First-principles data

Formula	Symmetry	Case	Method	Remark	Result	experiment
rhombohedral InCu₃O₂(0001)	R3̄m, No. 166	d_slab = 13.1 Å	DFT-PBE	-	E_vac − E_CBM 3.88 eV	-
orthorhombic Fe₂Co(100)	Fmmm, No. 69	d_slab = 5.6 Å	DFT-PBEsol	-	mean nearest-neighbour distance 2.327 angstrom; slab thickness between the outermost nuclei 4.127 angstrom; minimum nearest-neighbour distance 2.316 angstrom	-
hexagonal TaW₂C₃(112̄0)	P6̄m2, No. 187	d_slab = 5.9 Å	DFT-PBEsol	-	workfunction 4.48 eV	-
cubic PdPt₃	Pm3̄m, No. 221	-	DFT-PBE	-	lattice constant a 3.958 angstrom	-
hexagonal ZrNbN₂	P6̄m2, No. 187	neutral B interstitial, 36-atom supercell	DFT-PBE	-	maximum host-atom displacement 1.491 angstrom	-
orthorhombic strontium hafnate	Pnma, No. 62	neutral vacant O site (site 1 of 2), 40-atom supercell, referenced to the pure elements	SevenNet-0+D3(BJ) (machine-learned potential)	-	ΔEf 7.91 eV	-
cinnabar mercury telluride(101̄0)	-	d_slab = 6.5 Å	HSE06@PBE	-	calculated band gap Eg 1.05 eV	bulk HgTe (F-43m): band gap 0.0 eV (300 K)
orthorhombic magnesium orthostannate(100)	Pbam, No. 55	d_slab = 7.8 Å	DFT-PBE	-	E_vac − E_CBM 4.71 eV	-
trigonal GaAlAsSb	P3m1, No. 156	-	SevenNet-l3i5 (machine-learned potential)	-	shear modulus (VRH average) 24.87 GPa; Young's modulus E in the Hill approximation 64.61 GPa; elastic modulus C11 88.09 GPa; elastic modulus C12 37.98 GPa; elastic modulus C13 32.25 GPa; elastic modulus C33 101.4 GPa	-
aluminum antimonide(110)	-	d_slab = 4.4 Å	DFT-PBE	doubtful: it includes the strain energy of another functional's geometry	surface formation energy 0.48 J m⁻²	-
monoclinic Ta₅Nb₃C₂N₂	Pm, No. 6	-	MS2	doubtful: it includes the strain energy of another functional's geometry	ΔH_mix relative to Nb₄CN (P21/m) and Ta₄CN (P21/m) -5.937 meV atom⁻¹	-
tetragonal LaScNb₂O₈	I4̄, No. 82	-	MACE-MPA-0 (machine-learned potential)	-	atomic volume 13.0 Å³/atom	-